Simulation summary

Crystal  Symmetry  Case  Method  Remark  Result
Hf2TiS6  -  neutral S-on-Hf antisite in a sheet, 36-atom cell  r2SCAN+D3(BJ)  doubtful  ionization energy 6.59 eV
Ni₄Pd₂PtFe  Pmmm  neutral platinum-on-palladium antisite, 32-atom supercell, elemental reference states  DFT (r2SCAN)  doubtful: it includes the strain energy of another functional's geometry  defect formation energy -0.42 eV